{"compound": "ZrNi4Zn", "space_group": "F-43m, #216", "system": "(111)-oriented surface", "method": "RPBE", "adsorption energy of CO by RPBE [eV]": -1.69, "adsorption energy of COOH by RPBE [eV]": -1.11, "adsorption energy of CO less that of COOH by RPBE [eV]": -0.58}
{"compound": "Ca2PrPd3", "space_group": "Cmmm, #65", "method": "RPBE", "remark": "relaxed again to a volume 9% larger than its try's", "adsorption energy of CO by RPBE [eV]": -0.77}
{"compound": "BiGa3Te2", "space_group": "I4/mmm, #139", "system": "(110)-oriented surface", "method": "RPBE", "remark": "relaxed again to a volume 9% larger than its try's", "adsorption energy of CO by RPBE [eV]": -0.04, "adsorption energy of COOH by RPBE [eV]": 0.26, "adsorption energy of CO less that of COOH by RPBE [eV]": -0.30}
{"compound": "rock-salt zirconium mononitride", "space_group": "Fm-3m, #225", "system": "(100)-oriented surface", "method": "RPBE", "adsorption energy of CO by RPBE [eV]": -0.682}
{"compound": "BaAuAs", "space_group": "P63/mmc, #194", "system": "(10-12)-oriented surface", "method": "RPBE", "adsorption energy of CO by RPBE [eV]": -0.23}
{"compound": "TiRhZn", "space_group": "P-3m1, #164", "system": "(11-20)-oriented surface, slab: large", "method": "RPBE", "adsorption energy of CO by RPBE [eV]": -1.687}
{"compound": "CePt2In6Pb", "space_group": "I4/mmm", "system": "(001) surface", "method": "RPBE", "adsorption energy of CO by RPBE [eV]": -0.83, "adsorption energy of COOH by RPBE [eV]": -0.89, "adsorption energy of CO less that of COOH by RPBE [eV]": 0.06}
{"compound": "In2Sn5Bi2", "space_group": "C2/m", "system": "(100) surface", "method": "RPBE", "remark": "relaxed again to an a axis 22% longer than its try's", "adsorption energy of CO by RPBE [eV]": 0.00, "adsorption energy of COOH by RPBE [eV]": 0.45, "adsorption energy of CO less that of COOH by RPBE [eV]": -0.45}